Computed values

1. BaMoCl$_6$ (space group #148): DFT (PBEsol) near-Fermi-level density of states (DOS, window half-width ≈ 0.2 eV) 0.726 states/eV per atom, spin polarization near E$_F$ 100 %, maximum atom-resolved spin moment 1.616 μB
2. AuCuIn (space group P-6m2): r2SCAN meta-GGA volumetric mass density 11.98 g cm⁻³, average nearest-neighbor distance ⟨d$_{NN}$⟩ 2.643 Å, lattice parameter along the a axis 4.621 Å, lattice parameter c 11.26 Å, mean first-shell distance at the Au site 2.980 Å
3. V$_5$ReRu$_4$ (space group #123): optB88-vdW ΔH$_f$ -0.28 eV atom⁻¹
4. Mo3Sb7 (space group Im-3m), +2% uniaxial strain along [001]: r2SCAN meta-GGA mean atomic volume 22.4 Å³/atom
5. AlSCl (space group R3m), +0.8% uniaxial strain along [11-20]: HSE06+D3 theoretical minimum direct energy gap 5.154 eV, optical transition energy (median) 9.371 eV, strain energy 0.364 meV atom⁻¹, uniaxial stress σ (positive in tension) 0.639 GPa
6. hexagonal Sb$_2$Te (space group #164): r2SCAN-L near-Fermi-level density of states (DOS, window half-width ≈ 0.2 eV) 0.072 states/eV per atom
7. Ca$_3$In$_2$O$_6$ (space group #139): DD-r2SCANH theoretical band-gap energy 3.48 eV
8. CdAt2 (space group P63mc): rev-vdW-DF2 ΔH$_f$ -0.61 eV atom⁻¹
9. Fe$_3$Co$_2$Pt$_4$Ni$_3$ (space group #10): PET-OMat-S (machine-learned potential) mean atomic volume 12.8 Å³/atom
10. CdCoO2 (space group P4/mmm): r2SCAN meta-GGA ΔH$_f$ -0.99 eV atom⁻¹
11. RbKAuP (space group #11): HSE06 hybrid DFT mean Au-site bond distance (CN = 2) 2.401 Å
12. DyFe3B2 (space group P6/mmm): r2SCAN meta-GGA magnetic moment per atom 1.65 μ_B/atom
13. La$_2$Te$_2$S (space group #166), -1.5% isotropic strain within the (0001) plane: vdW-DF-cx theoretical band-gap energy 0.97 eV
14. Y$_6$Sb$_5$S (space group #12), constrained to the Y$_6$As$_5$S lattice: r2SCAN meta-GGA near-Fermi-level density of states (DOS, window half-width ≈ 0.4 eV) 0.180 states/eV per atom
15. Au$_5$Li$_4$ (space group #139): DFT (PBEsol) theoretical band-gap energy 0.00 eV
16. MnSn$_6$ (space group #63), at p = 3 GPa: r2SCAN meta-GGA magnetic moment per atom 0.50 μ_B/atom